{"formula": "ordered Mg0.5Hg0.5F2", "sg": "No. 123", "xc": "GGA-PBEsol", "effective mass of electrons [m₀]": 0.41}
{"formula": "Al7As2Sb5", "sg": "No. 160", "xc": "BEEF-vdW", "effective mass of electrons [m₀]": 0.12}